DFT results

PET-OMat-S (machine-learned potential) gives a sheet of Sn2Ge2SeS7 an energy of mixing from SnGeSe4 and SnGeS4 as such sheets of 1.341 meV/atom.